First-principles data

Calculations on a substitutional Al impurity at the C site (AlC) in 4H-SiC (4H polytype, hexagonal (h) C site, charge +1, 2 unpaired electrons) with HSE06 (partly with r2SCAN force constants) + T-matrix (remark: not checked against measurements; the defect's scattering is probably a little low; a weak resonance can come from the cell's size; leaves out scattering by the defect's spin or reorientation; from a small supercell, whose images affect the defect strongly) yield a frequency of resonant phonon scattering of 4.7 THz.

Calculations on a substitutional Na impurity at the Si site (NaSi) in β-Si₃N₄ (space group P6₃/m) (charge -3) with PBEsol (partly with r2SCAN force constants) + T-matrix (remark: not checked against measurements; the defect's scattering is probably a little low; a weak resonance can come from the cell's size; this method makes the pure crystal's conductivity far too high) yield a frequency of resonant phonon scattering of 3.4 THz.

With r2SCAN + T-matrix, we obtain for a substitutional P impurity at the B site (PB) in cubic BAs (neutral) (remark: not checked against measurements; rough, as its electronic state depends on the k-points) a frequency of resonant phonon scattering of 2.2 THz.

Calculations on a substitutional F impurity at the N site (FN) in wurtzite GaN (space group P6₃mc) (charge +2) with r2SCAN + T-matrix (remark: not checked against measurements; the defect's scattering is probably a little low; a weak resonance can come from the cell's size) yield a frequency of resonant phonon scattering of 3.2 THz.

With PBEsol (partly with r2SCAN force constants) + T-matrix, we obtain for a substitutional Zn impurity at the Be site (ZnBe) in wurtzite BeO (space group P6₃mc) (charge -2) (remark: not checked against measurements; the defect's scattering is probably a little low; a weak resonance can come from the cell's size) a frequency of resonant phonon scattering of 3.5 THz.

Calculations on a substitutional Ti atom (TiSi) in diamond cubic Si (neutral) with PBEsol (partly with r2SCAN force constants) + T-matrix (remark: not checked against measurements; from a small supercell, whose images affect the defect strongly) yield a frequency of resonant phonon scattering of 2.2 THz.

With PBEsol (partly with r2SCAN force constants) + T-matrix, we obtain for a substitutional W impurity at the Al site (WAl) in α-Al₂O₃ (space group R3̄c) (neutral, 3 unpaired electrons) (remark: not checked against measurements; leaves out scattering by the defect's spin or reorientation) a frequency of resonant phonon scattering of 3.7 THz.

With HSE06 (partly with r2SCAN force constants) + T-matrix, we obtain for an interstitial Si atom (Siᵢ) in diamond (C) (charge -1, 1 unpaired electron) (remark: not checked against measurements; leaves out scattering by the defect's spin or reorientation; from a small supercell, whose images affect the defect strongly) a frequency of resonant phonon scattering of 7.6 THz.

Calculations on B on Zn's site in ZnInGaO4 (space group R3m) (ordered model, charge +1) with r2SCAN + T-matrix (remark: not checked against measurements; the defect's scattering is probably a little low; a weak resonance can come from the cell's size; the real, disordered material conducts heat much less well) yield a frequency of resonant phonon scattering of 2.2 THz.

With r2SCAN + T-matrix, we obtain for B on N's site in wurtzite AlN (space group P63mc) (charge +4, B relaxed off the site, like an interstitial beside a vacancy) (remark: not checked against measurements; the defect's scattering is probably a little low; a weak resonance can come from the cell's size) a frequency of resonant phonon scattering of 4.3 THz.

Calculations on a substitutional Sn impurity at the B site (SnB) in zinc-blende BP (space group F4̄3m) (charge +1) with HSE06 (partly with r2SCAN force constants) + T-matrix (remark: not checked against measurements; from a small supercell, whose images affect the defect strongly) yield a frequency of resonant phonon scattering of 3.7 THz.

With r2SCAN + T-matrix, we obtain for Ni on Mg's site in MgO (space group Fm-3m) (neutral, 2 unpaired electrons) (remark: not checked against measurements; leaves out scattering by the defect's spin or reorientation) a frequency of resonant phonon scattering of 6.1 THz.

Calculations on a substitutional Zn impurity at the In site (ZnIn) in zinc-blende InAs (charge -1) with PBEsol (partly with r2SCAN force constants) + T-matrix (remark: not checked against measurements; the defect's scattering is probably a little low; a weak resonance can come from the cell's size; the change in the bonds probably reaches beyond the atoms calculated; the host's gap nearly or wholly closes in this functional) yield a frequency of resonant phonon scattering of 2.2 THz.

Calculations on interstitial O in zinc-blende AlP (space group F-43m) (neutral) with r2SCAN + T-matrix (remark: not checked against measurements; rough, as an atom is too loosely held to be harmonic; its structure depends on the supercell's size) yield a frequency of resonant phonon scattering of 0.46 THz.

With PBEsol (partly with r2SCAN force constants) + T-matrix, we obtain for interstitial B in zinc-blende GaAs (space group F-43m) (charge +1) (remark: not checked against measurements; the defect's scattering is probably a little low; a weak resonance can come from the cell's size; from a small supercell, whose images affect the defect strongly) a frequency of resonant phonon scattering of 3.5 THz.

Calculations on an interstitial B atom (Bᵢ) in diamond-cubic Ge (space group Fd3̄m) (charge +1) with PBEsol (partly with r2SCAN force constants) + T-matrix (remark: not checked against measurements; from a small supercell, whose images affect the defect strongly; the host's gap nearly or wholly closes in this functional; the force constants are rough) yield a frequency of resonant phonon scattering of 3.5 THz.